DFT results

freestanding monolayer 2H-WSe2 with OH2 at the Se site was studied in r2SCAN+rVV10 (remark: the same atoms are lower as another defect; not checked against measurements), where its formation energy when neutral (from O2 gas, H2 gas and solid Se) equals 0.06 eV.
Within HSE06, freestanding monolayer h-BN with Mo substituted at the N site (remark: depends on the cell's size; not checked against measurements) is found to have a formation energy when neutral (from bcc Mo and N2 gas) of 9.94 eV.
Within r2SCAN+rVV10, In on Se's site in free-standing monolayer 1T-PtSe2 (remark: depends on the cell's size; a lower bound, as the guest's own compounds aren't counted; not checked against measurements) is found to have a formation enthalpy of the neutral defect in the Pt-rich limit, with the In chemical potential set by solid In of 1.08 eV and a formation enthalpy of the neutral defect in the Se-rich limit, with the In chemical potential set by solid In of 1.62 eV.
Within HSE06, free-standing 1T-HfS2 monolayer with W replacing Hf beside a V_S (remark: depends on the cell's size; a lower bound, as the guest's own compounds aren't counted; not checked against measurements) is found to have a formation energy of the neutral defect under Hf-rich conditions, with μ_W referenced to bcc W of 4.83 eV and a formation energy of the neutral defect under S-rich conditions, with μ_W referenced to bcc W of 2.18 eV.
the tungsten adatom defect on an unsupported 2H-WS2 monolayer with 4% in-plane biaxial tensile strain was studied in HSE06 (remark: the adatom has sunk in, nearly as a split interstitial; the same atoms are lower as another defect; not checked against measurements), where its E_f(q = 0), μ_W = μ(bcc W) equals 5.41 eV, its formation energy at q = 0 under tungsten-rich conditions equals 5.41 eV and its formation energy at q = 0 under sulfur-rich conditions equals 8.00 eV.
Within HSE06, OH on Se's site in free-standing monolayer GeSe (puckered) (remark: a lower bound, as the guest's own compounds aren't counted; not checked against measurements) is found to have a neutral formation energy, Ge-rich, with O from O2 gas and H from H2 gas of -0.96 eV and a neutral formation energy, Se-rich, with O from O2 gas and H from H2 gas of -0.60 eV.
an adatom of Pd on free-standing monolayer 1T-SnSe2 was studied in HSE06 (remark: the adatom has sunk in, nearly as a split interstitial; a hybrid suits the metal reservoir poorly; not checked against measurements), where its neutral defect formation energy referenced to fcc Pd equals 0.00 eV.
W_Mo + H adatom pair in a suspended 2H-MoTe2 monolayer was studied in HSE06 (remark: the same atoms are lower as another defect; a lower bound, as the guest's own compounds aren't counted; not checked against measurements), where its neutral defect formation energy under Mo-rich conditions (W referenced to bcc W, H to H2 gas) equals 2.21 eV and its neutral defect formation energy under Te-rich conditions (W referenced to bcc W, H to H2 gas) equals 1.21 eV.